First-principles data

FePaOsO6 (C2/c) was studied in r2SCAN+U, where its electron band mass equals 1.40 m₀.

NaMg$_4$V$_3$O$_{12}$ (I$\bar{4}$2d) was studied in r2SCAN meta-GGA, where its electron band mass equals 12.00 m₀.

Within r2SCAN+rVV10, C$_{11}$H$_{12}$N$_4$O (P$\bar{1}$) is found to have an electron band mass of 19.00 m₀.

Within r2SCAN+rVV10, Ba$_5$Sb$_4$ (Cmce) is found to have an electron band mass of 1.80 m₀.